Simulation summary

Compound; Space group; System; Theory; Result; measured
Fe₃CoPdMn; P3m1; at 20 GPa; r2SCAN meta-GGA; "electronic density of states near the Fermi level (within about 0.2 eV) 0.544 states/eV per atom; DOS spin polarization near EF -58.69 %; maximum site-projected spin moment 3.444 μ_B"; -
TiO₂(B); -; +1% uniaxial strain along [100]; r2SCAN meta-GGA; "longest O–neighbour distance in the first coordination sphere 2.124 Å; mean strain normal to the load axis -0.310 %"; -
Ga₄In₃N₇; R3m; -; r2SCAN meta-GGA; Debye temperature from elastic constants 482.3 K; -
Ti₆PtIn; Pm3̄; -; optB88-vdW; ΔEf -0.4 eV per atom; -
cubic perovskite BaTiO₃; -; -; PET-MAD-S 1.6 (machine-learned potential); bulk modulus B0 169 GPa; bulk modulus 200 GPa (cubic perovskite)
Ca2Nb2SnGe; Cmcm; -; GGA-PBEsol; V/N 23 Å3/atom; -
InVF6; Fm-3m; -; PET-OMat-S (machine-learned potential); bulk modulus B0 91 GPa; -
ScMn2B6; Immm; -; r2SCAN meta-GGA; "ρ 4.686 g cm⁻³; average nearest-neighbor distance 1.887 Å; unit cell dimension a 3.036 Å; b 6.236 Å; c 8.224 Å; Sc-site bond length averaged over the 26 nearest neighbours 2.951 Å"; -